First-principles data

o-HfO2 (Pca21), substitutional La on the Hf site complexed with substitutional Mg on the Hf site, charge 0, spin 1/2, about C1 symmetry, nucleus: Hf with 7 O at 2.02 to 2.25 Å, 4.59 Å from the atom with the most spin | r2SCAN on HSE06 geometries (remark: the electron may be partly the host's own; the isotropic part lacks core polarization) | isotropic ¹⁷⁷Hf hyperfine coupling a: 4.84 MHz | axial ¹⁷⁷Hf hyperfine coupling b (A∥ = a + 2b): 1.48 MHz